Simulation summary

With RPBE//rev-vdW-DF2, we obtain for SiHI2 adsorbed on Si-terminated PtSi(011) (axes b < a < c) precovered with 3.8 CH3 per nm² (1.58 nm² cell) (remark: the same calculation in rev-vdW-DF2 missed its lab check on clean surfaces) a formation energy relative to HI(g), SiH$_{4}$(g) and H$_{2}$(g) of -1.62 eV and a ΔE$_{ads}$ relative to the clean surface (positive = weaker adsorption) of 0.24 eV. Calculations on Ir(cod)Cp adsorbed on Ir(111) precovered with 5.6 CO per nm² (1.61 nm² cell, cod: 1,5-cyclooctadiene) with optB88-vdW//rev-vdW-DF2 (remark: the same calculation in rev-vdW-DF2 missed its lab check on clean surfaces) yield a formation energy (against Ir(cod)Cp(g)) of -1.32 eV and a ΔE$_{ads}$ relative to the clean surface (positive = weaker adsorption) of -0.03 eV. Calculations on interstitial H at the interfaces of SiO$_{2}$ on both polar surfaces of GaN (1.8 Å into the amorphous SiO2 from interface 1, the Ga face, (0001), of GaN against SiO2, bonded to 1 O at charge +1, bonded to 1 Ga at charge -1, Fermi level at the VBM of GaN, against H2 molecules) with r2SCAN meta-GGA (remark: one site in one model; not checked against measurements) yield a formation energy, charge state +1 of -1.92 eV and a formation energy, charge state -1 of 1.82 eV. Calculations on HCO on Ru(10$\bar{1}$5) with 1.2 dmpd nm⁻² preadsorbed (1.69 nm² cell, dmpd: 2,4-dimethylpentadienyl) with r2SCAN+rVV10//rev-vdW-DF2 (remark: the same calculation in rev-vdW-DF2 missed its lab check on clean surfaces) yield a formation energy relative to CH$_{4}$(g), H$_{2}$O(g) and H$_{2}$(g) of 0.62 eV. With rev-vdW-DF2, we obtain for C$_{2}$H$_{5}$ adsorbed on the Al-terminated Ni$_{2}$Al$_{3}$(10$\bar{1}$1) surface (remark: this method missed its lab check) a formation energy ΔE$_{f}$ with respect to gaseous CH$_{4}$ and H$_{2}$ of 0.47 eV. Calculations on Hf(HN(CH3)2)(N(CH3)2)CpN adsorbed on Hf/N-terminated HfN(100) with RPBE//rev-vdW-DF2 (remark: the same calculation in rev-vdW-DF2 missed its lab check; some starts fell apart, so it may be short-lived) yield a formation energy taking Hf(s), CH$_{4}$(g), NH$_{3}$(g) and H$_{2}$(g) as the reference states of 9.03 eV. Calculations on interstitial-type O defect near the interface of a monoclinic ZrO$_{2}$(001) layer on non-crystalline SiO$_{2}$ (4.1 Å into the amorphous SiO2 from interface 1, bonded to 2 Si at charge 0, bonded to 2 Si at charge -2, Fermi level at the VBM of monoclinic ZrO2, against O2 molecules) with HSE06 hybrid DFT (remark: one site in one model; includes a wider rearrangement of the stack; the defect moves or rebonds away from this site; not converged with the cell's size; its depth differs with its charge; not checked against measurements) yield a formation energy, charge state -2 of 6.82 eV. With RPBE//rev-vdW-DF2, we obtain for CH$_{3}$CH(CH$_{2}$)CH$_{3}$ adsorbed on the Al-terminated NiAl(100) surface (remark: the same calculation in rev-vdW-DF2 missed its lab check) a formation energy ΔE$_{f}$ with respect to gaseous CH$_{4}$ and H$_{2}$ of 2.66 eV. Calculations on SiCHCH$_{2}$ on the (101) face of Al/Cu-terminated θ-CuAl$_{2}$ with RPBE//rev-vdW-DF2 (remark: the same calculation in rev-vdW-DF2 missed its lab check) yield a formation energy relative to CH$_{4}$(g), SiH$_{4}$(g) and H$_{2}$(g) of 3.05 eV. Calculations on CH on the Ni-terminated (100) surface of δ-Ni$_{2}$Si (axes b < a < c) bearing 13.4 Si atoms per nm² (periodic surface cell of 1.05 square nanometres) with r2SCAN+rVV10//rev-vdW-DF2 (remark: the same calculation in rev-vdW-DF2 missed its lab check on clean surfaces) yield a formation energy ΔE$_{f}$ with respect to gaseous CH$_{4}$ and H$_{2}$ of 0.66 eV and a ΔE$_{ads}$ relative to the clean surface (positive = weaker adsorption) of -0.95 eV. Calculations on CH adsorbed on an IrSi(011) slab (axes b < a < c), Si-terminated and precovered with 7.6 Si per nm² (periodic surface cell of 1.57 square nanometres) with r2SCAN+rVV10//rev-vdW-DF2 (remark: the same calculation in rev-vdW-DF2 missed its lab check on clean surfaces) yield a formation energy ΔE$_{f}$ with respect to gaseous CH$_{4}$ and H$_{2}$ of -0.26 eV and a ΔE$_{ads}$ relative to the clean surface (positive = weaker adsorption) of -2.18 eV. With HSE06 hybrid DFT, we obtain for Ga on Si's site near the interface of SiO2 on the polar faces of Al0.25Ga0.75N (2.3 Å into the amorphous SiO2 from interface 1, the metal face, (0001), of Al0.25Ga0.75N against SiO2, at a site bonded to 4 O, Fermi level at the VBM of Al0.25Ga0.75N, against α-Ga and Si) (remark: one site in one model; a hybrid's energy for a metal is a doubtful reference; not checked against measurements) a formation energy, charge state -1 of 5.82 eV.